Computed values

Crystal  System  Functional  Mean bond length from Ce to the ligand's O on N [Å]  Ce–water bond distance (avg.) [angstrom]  Number of H-bonds donated to outer-shell waters  Number of solute–outer water hydrogen bonds with the solute as acceptor
[Ce(NH₂OH)(H₂O)₇]³⁺ in aqueous solution  dodecahedral, doublet, ligand bound by 1 O on N, protonated at amine N; ligand, in any protonation state: hydroxylamine  B3LYP-D4/C-PCM with 12 explicit outer waters  2.424  2.597  14  4